First-principles data

At the DFT (r2SCAN) level, double perovskite Sr$_2$TmRuO$_6$ (T = 300 K) shows an a-axis phonon thermal conductivity κ$_{ph}$ of 3.2 W/(m K), a lattice thermal conductivity κ$_l$ in the b direction of 3.3 W/(m K) and a lattice thermal conductivity along the c axis of 3.4 W/(m K).

At the r²SCAN with spin–orbit coupling level, Al1 Bi1 S5 Sr2 [No. 36] shows a thermopower S (undoped, a direction, 900 K) of -406 μV/K, a S$_b$ (undoped, 900 K) of -274 μV/K and a thermopower S (undoped, c direction, 900 K) of 1042 μV/K.

At the r²SCAN with spin–orbit coupling level, n-type conduction in F3 La1 [No. 59] (remark: The electrons are so heavy that they may hop rather than move in bands, which the calculation assumes) shows a max. power factor/τ (T = 300 K) of 7.0 ×10¹⁰ W/(m K² s), a max. power factor/τ (T = 600 K) of 8.5 ×10¹⁰ W/(m K² s) and a max. power factor/τ (T = 900 K) of 6.8 ×10¹⁰ W/(m K² s).

At the DFT (r2SCAN) level, Ni3 Te2 [No. 11] shows an E$_f$ of -0.15 eV atom⁻¹.

At the r²SCAN+rVV10 level, Cu1 K1 S1 [No. 62] (remark: without LO-TO splitting) shows a highest-frequency Γ mode without LO–TO splitting of 425 cm-1.

According to DFT (r2SCAN), Ba3 Nb2 O9 Sr1 [No. 176] has an rms displacement of Ba along c at 298 K of 0.134 Å, a u$_{rms}$ of Ba perpendicular to c at 298 K of 0.101 Å, an rms displacement of Sr along c at 298 K of 0.075 Å, a u$_{rms}$ of Sr perpendicular to c at 298 K of 0.087 Å, an rms displacement of Nb along c at 298 K of 0.090 Å and a u$_{rms}$ of Nb perpendicular to c at 298 K of 0.082 Å.

At the DFT (r2SCAN) level, Al1 As3 Ca3 [No. 62] (T = 600 K) shows a median mean free path of heat carriers of 7.6 nm, a median speed of heat-carrying phonons of 2.4 km s⁻¹ and a median relaxation time of heat-carrying phonons of 3.1 ps.

According to DFT (r2SCAN), Al3 B4 O12 Tb1 [No. 155] (T = 600 K) has a median mean free path of heat carriers of 8.3 nm, a median speed of heat-carrying phonons of 3.2 km s⁻¹ and a median relaxation time of heat-carrying phonons of 2.3 ps.